Simulation summary

Q: What does DFT (PBE) give for Cu2MnTiS4 in I-42m, tetragonal (remark: not the ground state)?
A: The energy of formation is -0.73 eV per atom.

Task: estimate the DFT-LDA result for RhCuAl2 in P4mm, tetragonal (remark: doubtful: it includes the strain energy of another functional's geometry).
Answer: energy of formation -0.49 eV per atom

Task: estimate the MACE-MPA-0 (machine-learned potential) result for La3Ga2Al2Cl in Cm.
Answer: energy of formation -0.91 eV per atom

Q: What does DFT (PBE) give for a two-dimensional structure of gallium monosulfide?
A: The energy of formation is -0.66 eV per atom.

Q: What does SCAN give for ScInAlN3 in Cm, monoclinic (remark: doubtful: it includes the strain energy of another functional's geometry)?
A: The energy of formation is -1.19 eV per atom.

Q: What does revTPSS give for bismuth oxytelluride in I4/mmm, tetragonal (remark: doubtful: it includes the strain energy of another functional's geometry)?
A: The energy of formation is -1.01 eV per atom.

As measured, Cu2Sb (P4/nmm) has a formation enthalpy of -11.7 kJ/mol, or -0.0404 eV/atom (298 K).
Task: estimate the DFT (PBEsol) result for dicopper antimonide in P4/nmm, tetragonal.
Answer: energy of formation 0.00 eV per atom

Task: estimate the RPBE result for Sn3GePb2 in Imm2.
Answer: energy of formation 0.12 eV per atom

Task: estimate the r2SCAN+rVV10 result for L12 Fe3Ni in Pm-3m, cubic (remark: doubtful: it includes the strain energy of another functional's geometry).
Answer: energy of formation 0.08 eV per atom

Task: estimate the DFT (PBE) result for Zn4SSe2Te in Aem2, orthorhombic.
Answer: energy of formation -0.64 eV per atom

Q: What does DFT-LDA give for Ru3AgS3 in P6_3/m, hexagonal?
A: The energy of formation is -0.16 eV per atom.

Task: estimate the PET-MAD-S 1.6 (machine-learned potential) result for Ga3PAs2 in Imm2, orthorhombic.
Answer: energy of formation -0.46 eV per atom

Q: What does DFT (r2SCAN) give for Mg2Pb2As3P in R3m, rhombohedral?
A: The energy of formation is -0.23 eV per atom.

Q: What does optB86b-vdW give for SrTi2Si2 in P-3m1, trigonal?
A: The energy of formation is -0.21 eV per atom.

Task: estimate the DFT (PBEsol) result for HfW2CN2 in P3m1, trigonal.
Answer: energy of formation -0.53 eV per atom

Task: estimate the DFT (PBE) result for NaMo2O4 in I4_1/amd, tetragonal (remark: doubtful: it includes the strain energy of another functional's geometry).
Answer: energy of formation -1.52 eV per atom